GaN, complex formed by substitutional Mn on the Ga site and substitutional Si on the Ga site (MnGa–SiGa), charge 0, Cs symmetry, local vibrational mode: the 2nd highest of 8 by r2SCAN (remark: may lie within the host's longitudinal optical band) -> harmonic frequency 773 cm⁻¹, harmonic frequency with the defect's ²⁸Si replaced by ³⁰Si 768 cm⁻¹, harmonic vibrational frequency with one ¹⁴N atom 1.78 Å from the defect's Si replaced by ¹⁵N 771 cm⁻¹
α-Al2O3 (R-3c), C on Al's site next to F on O's site, charge +1, spin 1/2, about C1 symmetry by DD-PBE0 on HSE06 geometries -> N↑ − N↓ summed over all Al atoms 0.05 electrons, N↑ − N↓ summed over all C atoms 0.69 electrons, N↑ − N↓ summed over all F atoms 0.00 electrons, N↑ − N↓ summed over all O atoms 0.27 electrons
hydroxylated monoclinic HfO2(-111) surface (2.3 terminal OH/nm², 2.3 bridging OH/nm²), Sn atom (bonded to 4 Cl, and to O of the surface) of intact adsorbed SnCl4, adsorbed at an areal density of 0.76/nm² by r²SCAN ΔSCF on r²SCAN+rVV10 geometries (remark: not checked against measurements; a bond of the surface opens) -> Sn 3d5/2 core-level shift with respect to Sn bound to 4 Cl atoms in gaseous SnCl4 -1.98 eV, Sn 3d5/2 BE shift, initial-state part (reference: Sn bonded to 4 Cl in gas-phase SnCl4) -0.72 eV, core-hole screening part of the Sn 3d5/2 CLS relative to Sn coordinated to 4 Cl in an isolated SnCl4 molecule -1.26 eV
substitutional oxygen on the carbon site in the vicinity of the polar-face 4H-SiC/SiO2 interface, in 4H-SiC, 3.6 Å from interface 2 on the C face (000-1) facing SiO2, bonded to 4 Si by TASK (remark: one site in one model; shallow levels aren't counted) -> equilibrium charge state for EF = E_VBM of 4H-SiC 2 e, stable charge state at the CBM of 4H-SiC 0.00 e
Ti grain-boundary diffusion in the Σ = 11 (113)[1-10] symmetric tilt GB of FCC Ir by PBEsol (remark: the same calculation in r2SCAN missed its lab check) -> Q = E_f + Em along [1-10] (E_f = 0 if no defect must form) 2.93 eV, Q = E_f + Em along [33-2] (E_f = 0 if no defect must form) 4.12 eV, change in diffusion activation energy from bulk to boundary (direction of lowest activation energy) -1.87 eV, Qgb − Qv + E_seg (minimum over directions, E_seg < 0 for segregation) -1.87 eV
aqueous-phase rupture of the Ge–Si linkage in GeH(OH)2-SiH3, a cluster mimicking SiGe, by HF2⁻ in the presence of NH4⁺, 3 more waters included explicitly, 1 mol dm⁻³ etchant with its components already associated, proceeds associatively by LC-ωPBE-D3(BJ)/SMD//B3LYP-D4 (remark: this method missed its lab check; ωB97M-V's barriers for Ge and SiGe are far above those from measured etch rates) -> Δ‡G at 25 °C (greatest increase from the reactants or any preceding local minimum) 168.1 kJ mol⁻¹, decadic logarithm of the Eyring–Polanyi rate per bond in s⁻¹ at 25 °C with the pre-formed etchant complex at 1 mol dm⁻³ -16.7
ZnO (P63mc) with As on 2.78% of the Zn sites (1.2×10²¹ cm⁻³), periodic array of neutral dopants, at the undoped r2SCAN lattice, site symmetry m, no spin-orbit coupling by TASK on r²SCAN geometries (remark: the same calculation in HSE06 missed its lab check; another form is close in energy, and other methods may prefer it) -> computed change in the gap between the host-like VBM and CBM on doping 0.160 eV
Si3N4/Al0.25Ga0.75N (polar faces), N atom (bonded to 2 Al at 1.84 to 1.94 Å and 2 Ga at 1.90 to 1.91 Å; 4.6 Å from the defect's centre; 1.3 Å into the Al0.25Ga0.75N from the interface at the N face (000-1) of Al0.25Ga0.75N) at an N vacancy (charge +3; 5.8 Å into the Al0.25Ga0.75N from the interface at the N face (000-1) of Al0.25Ga0.75N) in a stack by HSE06 (remark: one small model of the interface) -> ground-state intrinsic atomic orbital (IAO) charge on the nitrogen atom -1.01 e